Simulation summary

MnCN2 (space group R-3m) by derived from displacements and Berry phases for the dielectric response (r²SCAN) -> lowest polar transverse optical phonon frequency ωTO 209 cm^-1
KO3 (space group I4/mcm) by derived from displacements and Berry phases for the dielectric response (r²SCAN) -> lowest polar transverse optical phonon frequency ωTO 125 cm^-1
Mn2Te3O8 (space group C2/c) by derived from displacements and Berry phases for the dielectric response (r²SCAN+U) -> lowest polar transverse optical phonon frequency ωTO 76 cm^-1
CaYO2(O2) (space group Cm) by derived from displacements and Berry phases for the dielectric response (r²SCAN) -> lowest polar transverse optical phonon frequency ωTO 129 cm^-1